DFT results

crystal & symmetry & case & method & remark & result \\
\hline
tetragonal Ga5PtRh4 (110) surface & P4/mmm & slab thickness = 4.1 Å & DFT-PBEsol & doubtful & near-Fermi-level density of states (DOS, window half-width ≈ 0.2 eV) 0.529 states/eV per atom \\
tetragonal Ga4CoRh3 (110) surface & P4/mmm & slab thickness = 6.3 Å & DFT-PBEsol & - & near-Fermi-level density of states (DOS, window half-width ≈ 0.2 eV) 0.599 states/eV per atom; spin polarization ratio near the Fermi energy -10.70 %; maximum spin magnetic moment on a single atom 0.310 μ_B \\